Calculated properties

Formula  Space group  Functional  Average volume per atom [A^3/atom]
BaCaF2  R-3m  r2SCAN  26.3
Fe$_{2}$Co$_{2}$Al  R$\bar{3}$m  LDA  10.8